{"formula": "bare, unpassivated NiSi(010) (space group No. 62, Pnma setting, b shortest)", "case": "surface Ni atom (bonded to 4 Si, and to C and Co of the adsorbate; level with the adsorbate-free surface's top heavy atom) beside intact adsorbed CoCp(CO)2, θ = 0.89 nm⁻²", "xc": "PBEsol ΔSCF on r²SCAN+rVV10 geometries", "remark": "its lab check passed, but had no case like this; the thin slab distorts; the surface is metastable, as it has a lower form; partly dissociated, with a bond stretched by over 18%; a bond of the surface opens", "core-level Ni 2p3/2 binding-energy shift (relative to the substrate's own line) [eV]": -0.21}
{"formula": "germanium-doped ZrO2 in the polar Pca2_1 phase, Ge on 6.25% of cation sites", "case": "epitaxially strained to the (111) plane of the polar phase at 0% biaxial strain, in its own lowest-energy orientation, single Zr30Ge2O64 SQS", "xc": "r²SCAN+rVV10", "volume per cation site [Å³]": 33.78, "mean in-plane stress (positive if tensile) [GPa]": -0.6}
{"formula": "hydrolytic Si–N bond scission by H3O⁺ in aqueous acid for silicon oxynitride modeled as the Si(OSiH3)2(NH2)-NHSiH3 cluster", "case": "associative pathway, 3 additional explicit waters, etchant concentration 1 mol/L", "xc": "ωB97M-V/SMD//B3LYP-D4", "remark": "this method missed its lab check", "Gibbs energy of the reactant complex relative to the separated reactants (25 °C) [kJ/mol]": 1.3, "Gibbs energy of the first transition state relative to the separated reactants (Si-O forms, 25 °C) [kJ/mol]": 23.7, "Gibbs energy of the first intermediate relative to the separated reactants (adduct, 25 °C) [kJ/mol]": 2.3, "Gibbs energy of the second intermediate relative to the separated reactants (adduct, 25 °C) [kJ/mol]": 15.7, "Gibbs energy of the third transition state relative to the separated reactants (H transfer, 25 °C) [kJ/mol]": 18.4, "Gibbs energy of the third intermediate relative to the separated reactants (adduct, 25 °C) [kJ/mol]": -25.8}
{"formula": "Pca2_1 Hf0.5Zr0.5O2 (001) slab in vacuum (6 cation layers)", "case": "alternating hafnium and zirconium planes, polar c axis, 1 H2O taken up for every 26 Å² of each face, faces designated by the polarization as cut", "xc": "LDA on r²SCAN+rVV10 geometries", "remark": "not checked against measurements", "energy of the crystal that it was cut from relative to the bulk monoclinic (P21/c) phase [meV per cation]": 43.9}
{"formula": "surface-bound Al(CH3)3Cl on aluminum-terminated Al3Ta(110)", "xc": "optB88-vdW//rev-vdW-DF2", "remark": "the same calculation in rev-vdW-DF2 missed its lab check", "formation energy (against Al(s), CH4(g), HCl(g) and H2(g)) [eV]": -0.76}
{"formula": "an extra Al atom in amorphous La2O3", "case": "charge +3, Fermi level at mid-gap, mean over cells' lowest sites", "xc": "r²SCAN+rVV10 on r²SCAN geometries", "remark": "not checked against measurements; a learned potential made the glass; the glass settled further in some cells", "solution energy (against bulk Al) [eV]": -5.54, "solution energy (against a free Al atom) [eV]": -9.28}
{"formula": "gaseous Zn(SiH3)", "case": "name: (silyl)zinc", "xc": "binary-encounter-Bethe (BEB) theory on Hartree-Fock orbitals with an ωB97M-V threshold", "remark": "not checked against measurements", "total electron-impact ionization cross section at 8 eV [Å²]": 0.238, "total electron-impact ionization cross section at 10 eV [Å²]": 0.735, "total electron-impact ionization cross section at 12 eV [Å²]": 1.39, "total electron-impact ionization cross section at 15 eV [Å²]": 2.74, "total electron-impact ionization cross section at 20 eV [Å²]": 4.63, "total electron-impact ionization cross section at 30 eV [Å²]": 6.92}
{"formula": "pristine molybdenum (110) substrate", "case": "C atom (bonded to H and 2 C) of intact adsorbed HfCp2Me2, θ = 0.89 nm⁻²", "xc": "PBEsol ΔSCF on r²SCAN+rVV10 geometries", "remark": "its lab check passed, but had no case like this; partly dissociated, with a bond stretched by over 18%; at best metastable, as a reacted form is lower", "core-level C 1s binding energy (from the Fermi level, calibrated to one measured line) [eV]": 284.28}
{"formula": "silicon", "sg": "Fd-3m, no. 227", "case": "C interstitial at the perfect screw dislocation, Burgers vector 1/2⟨110⟩, line along ⟨110⟩, core structure: glide set, reconstructed with a double period, one defect per 15.4 Å of line", "xc": "DFT-r2SCAN", "remark": "not checked against measurements", "transition level above the bulk valence band (+1/0, in the bulk) [eV]": 0.12, "transition level above the bulk valence band (0/-1, in the bulk) [eV]": 0.69}
{"formula": "Al–ligand bond cleavage in Al(N(CH3)2)(CH3)* yielding Al(CH3)* + N(CH3)2* on the Al-terminated γ-TiAl (110) facet", "xc": "rev-vdW-DF2", "remark": "this method missed its lab check", "activation barrier from the adsorbed reactant [eV]": 0.71}
{"formula": "amorphous In-Ga-Zn-O (In:Ga:Zn = 1:1:4)", "case": "O atom (bonded to 1 Ga and 3 Zn; 2.46 Å from the defect) at an O vacancy holding one H (charge -1; as H on metal; the missing O was bonded to 1 In and 3 Zn; nearest metals Zn at 1.6 Å, Zn at 1.8 Å, In at 2.0 Å, Zn at 2.1 Å and Zn at 3.5 Å)", "xc": "DFT-r2SCAN", "remark": "such values missed their lab check; a learned potential made the glass; it may ionize in a larger cell; metals trap two of the electrons, and in HSE06 such forms are almost never as stable as charge +1", "quadrupole coupling C_Q of ¹⁷O [MHz]": -3.61, "field-gradient asymmetry η": 0.12}
{"formula": "CH3CH2CH2C(ads) on hex. MoSi2(10-11) (Si-term.)", "xc": "r²SCAN+rVV10//rev-vdW-DF2", "remark": "the same calculation in rev-vdW-DF2 missed its lab check", "formation energy (against CH4(g) and H2(g)) [eV]": 3.11}
{"formula": "gaseous ZnMe(OCH2CF3)", "xc": "PBE0-D3(BJ)", "dipole moment [D]": 1.83, "HOMO energy [eV]": -7.88, "calculated HOMO-LUMO gap [eV]": 7.29, "zero-point energy [kJ/mol]": 217.4, "standard entropy at 298 K [J/(mol K)]": 422, "harmonic wavenumber of the strongest infrared band [cm-1]": 1204}
{"formula": "α-cristobalite SiO2 (101) with silanol number α_OH = 4.9 nm⁻² (single silanols)", "case": "C atom (in C7H11HfO2; bonded to 3 H and O) of the adsorbed product of the step O-Hf(MeCp)2(OMe)* + H2O → O-Hf(MeCp)(OH)(OMe)* + MeCpH (earlier: Hf(MeCp)2Me(OMe) binds at O-H and loses Me as CH4), θ = 0.61 nm⁻²", "xc": "PBEsol ΔSCF on r²SCAN+rVV10 geometries", "remark": "not checked against measurements; the product may have lower forms", "core-level C 1s binding-energy shift (relative to C bonded to 3 H and O in gaseous Hf(MeCp)2Me(OMe)) [eV]": 0.22}
{"formula": "boron nitride", "sg": "P6_3mc, no. 186", "case": "(11-20) prismatic stacking fault, one half-crystal displaced by 1/2[1-101] relative to the other", "xc": "HSE06 on r²SCAN geometries", "remark": "not checked against measurements", "fault energy [mJ/m²]": 2327}
{"formula": "amorphous In-Ga-Zn-O (In:Ga:Zn = 1:1:2)", "case": "O atom (neighbours Zn at 1.99 Å (which has 4 O), In at 2.07 Å (4 O), In at 2.17 Å (6 O); 2.83 Å from the defect) at an O vacancy (charge +1; the missing O was bonded to 2 In and 1 Ga; nearest metals In at 2.1 Å, Ga at 2.5 Å, In at 2.6 Å, Zn at 3.1 Å and In at 4.0 Å)", "xc": "DFT-r2SCAN", "remark": "not checked against measurements; a learned potential made the glass; this form is never the stable one in HSE06", "isotropic ¹⁷O hyperfine coupling [MHz]": -45.2, "principal ¹⁷O hyperfine value (smallest in size) [MHz]": -33.6, "principal ¹⁷O hyperfine value (middle in size) [MHz]": -34.8, "principal ¹⁷O hyperfine value (largest in size) [MHz]": -67.2}
{"formula": "an isolated pair of neutral Be and Hf atoms", "case": "lowest electronic state found, relative to the separate atoms", "xc": "scalar-relativistic ωB97M-V", "remark": "not checked against measurements", "interaction energy (0.45 Å apart) [eV]": 634.3, "interaction energy (0.5 Å apart) [eV]": 462.4, "interaction energy (0.6 Å apart) [eV]": 261.2}
{"formula": "amorphous In-Ga-Zn oxide (In:Ga:Zn = 2:1:3)", "case": "O atom (bonded to 2 In and 2 Zn; 3.20 Å from the defect) at an O vacancy holding one H (charge -1; as H on metal; the missing O was bonded to 1 In and 2 Zn; nearest metals Zn at 1.9 Å, Zn at 2.2 Å, In at 2.4 Å, In at 2.8 Å and Zn at 3.1 Å)", "xc": "HSE06 on r²SCAN geometries", "remark": "such values missed their lab check; a learned potential made the glass; it may ionize in a larger cell; metals trap two of the electrons, and in HSE06 such forms are almost never as stable as charge +1", "quadrupole coupling C_Q of ¹⁷O [MHz]": 3.95}
{"formula": "pyridine adsorbed on bare RuO2(110)", "case": "0.85 intact molecules per nm²", "xc": "vdW-DF2", "remark": "the same calculation in r2SCAN+rVV10 missed its lab check", "adsorption energy (negative if bound) [eV]": -1.76}
{"formula": "pair of neutral Na and As atoms in vacuum", "case": "most stable electronic state found, E = 0 for the dissociated atoms", "xc": "scalar-relativistic Hartree-Fock", "remark": "not checked against measurements", "interaction energy (0.2 Å apart) [eV]": 6961.9, "interaction energy (0.25 Å apart) [eV]": 4427.4, "interaction energy (0.3 Å apart) [eV]": 2903.7, "interaction energy (0.35 Å apart) [eV]": 1971.9, "interaction energy (0.4 Å apart) [eV]": 1379.8, "interaction energy (0.45 Å apart) [eV]": 994.1}
{"formula": "reaction Ir(hfac)* + H* → Ir* + Hhfac* on Ir(211)", "case": "Hhfac: hexafluoroacetylacetone (enol), hfac: hexafluoroacetylacetonate", "xc": "harmonic transition-state theory on optB88-vdW//rev-vdW-DF2", "remark": "the same calculation in rev-vdW-DF2 missed its lab check on barriers; the saddle is only one stage's, and another may be higher; DFT didn't follow the whole path", "log10 of the forward rate constant in s⁻¹ (200 °C, per site at unit coverages)": -4.5, "log10 of the forward rate constant in s⁻¹ (300 °C, per site at unit coverages)": -1.4, "log10 of the forward rate constant in s⁻¹ (400 °C, per site at unit coverages)": 0.8, "log10 of the backward rate constant in s⁻¹ (300 °C, per site at unit coverages)": 3.0}
{"formula": "α-alumina", "case": "magnesium substitutional on aluminum complexed with a vacancy on the aluminum sublattice (Mg_Al–V_Al), charge -1, spin 1/2, about C1 symmetry, nucleus: Al with 6 O at 1.76 to 2.08 Å, 1.92 Å from the atom with the most spin", "xc": "DFT-HSE06", "remark": "the ground state is unsure; the isotropic part lacks core polarization", "principal ²⁷Al hyperfine value (smallest in size) [MHz]": -13.2, "principal ²⁷Al hyperfine value (middle in size) [MHz]": -17.1, "principal ²⁷Al hyperfine value (largest in size) [MHz]": -17.2}
{"formula": "S⁻ production by DEA to gas-phase HfS2 with HfS as the neutral fragment", "xc": "ωB97M-V//ωB97X-D3(BJ)", "remark": "not checked against measurements", "thermochemical threshold energy at 0 K [eV]": 2.32}
{"formula": "monoclinic (P21/c) HfO2 with Pb on 3.12% of the cation sites and compensating vacancies on 1.56% of the O sites", "case": "stress-free, one quasi-random Hf31PbO63 cell", "xc": "DFT-PBEsol", "remark": "not checked against measurements", "shortest edge of the pseudocubic cell [Å]": 5.091, "middle edge of the pseudocubic cell [Å]": 5.197, "longest edge of the pseudocubic cell [Å]": 5.271}
{"formula": "hydroxylated bixbyite In2O3(111) surface with 3.4 bridging OH groups per nm²", "case": "C atom (in C2H5S; bonded to 3 H and C) of reacted EtSH (split into C2H5S (on In) and H (on O)), θ = 0.56 nm⁻²", "xc": "PBEsol ΔSCF on r²SCAN+rVV10 geometries", "remark": "not checked against measurements; other products may be lower", "core-level C 1s binding-energy shift (relative to C bonded to 3 H and C in gaseous EtSH) [eV]": -1.56}
{"formula": "titanium trialuminide", "sg": "I4/mmm, no. 139", "case": "vacancy-assisted lanthanum migration, occupying the Al lattice site, associated with a missing Al atom", "xc": "RPBE on r²SCAN geometries", "remark": "not checked against measurements; activation energies built on it missed their lab check", "migration barrier (within the (001) plane) [eV]": 1.94, "upper bound on the migration barrier (in all three dimensions) [eV]": 2.49, "top of the highest hop in which the guest moves (above the lowest guest-vacancy pair) [eV]": 1.94}
{"formula": "IrF2Cl2⁻(g) → IrFCl2(g) + F⁻(g)", "xc": "ωB97M-V//ωB97X-D3(BJ)", "remark": "not checked against measurements", "dissociation energy at 0 K [eV]": 4.56}
{"formula": "silicon carbide", "sg": "F-43m, no. 216", "case": "(111) ISF, compressed by 3% perpendicular to the plane, with the work term for that constant stress included, periodic images 49 Å apart", "xc": "HSE06 on r²SCAN geometries", "remark": "not checked against measurements; a shift away from the gap comes only from the repetition; not converged with the faults' spacing", "calculated band gap narrowing [eV]": 0.007, "valence band edge relative to the perfect crystal's [eV]": 0.021, "conduction band edge relative to the perfect crystal's [eV]": 0.014}
{"formula": "the gas-phase reaction SnCl3(NHEt) → SnHCl3 + HN=CHMe", "xc": "transition-state theory on PBE0-D3(BJ)", "remark": "not checked against measurements", "log10 of the high-pressure rate constant in s⁻¹ (200 °C)": -11.2, "log10 of the high-pressure rate constant in s⁻¹ (300 °C)": -6.9, "log10 of the high-pressure rate constant in s⁻¹ (400 °C)": -3.9}
{"formula": "a-InGaZnO4 (cooling rate 270 K/ps)", "case": "Zn atom (bonded to 5 O; 2.48 Å from the defect) at interstitial H (charge +1; as a hydroxyl; nearest metals Zn at 2.5 Å, Ga at 2.6 Å, In at 2.6 Å, Zn at 2.9 Å and In at 3.1 Å)", "xc": "HSE06 on r²SCAN geometries", "remark": "such values missed their lab check; a learned potential made the glass", "quadrupole coupling C_Q of ⁶⁷Zn [MHz]": -8.0}
{"formula": "the reaction CH3C(C)C(CH2)(CH3)O* → CH3C(C)C(CH)(CH3)O* + H* on Ru(0001)", "xc": "harmonic transition-state theory on rev-vdW-DF2", "remark": "this method missed its lab check on barriers", "log10 of the forward rate constant in s⁻¹ (200 °C)": 8.1, "log10 of the forward rate constant in s⁻¹ (300 °C)": 9.0, "log10 of the forward rate constant in s⁻¹ (400 °C)": 9.6, "log10 of the backward rate constant in s⁻¹ (300 °C, per site at unit coverages)": 6.9}
{"formula": "Hf-doped wurtzite ZnO with Hf on 2.08% of cation sites and charge-compensating vacancies on 2.08% of cation sites", "case": "unstressed, disorder represented by a single Zn46HfO48 quasirandom cell", "xc": "DFT (LDA)", "remark": "the same calculation in HSE06 missed its lab check", "calculated band gap (counting any defect levels) [eV]": 0.63}